Task: estimate the PBEsol result for trigonal calcium antimonide in P$\bar{3}$m1.
Answer: c$_{13}$ 29.23 GPa, c$_{33}$ 35.60 GPa, c$_{44}$ 24.50 GPa, ν (Hill average) 0.301, polycrystalline longitudinal elastic wave velocity v$_{l}$ 3.926 km/s and v$_{t}$ (polycrystal) 2.096 km/s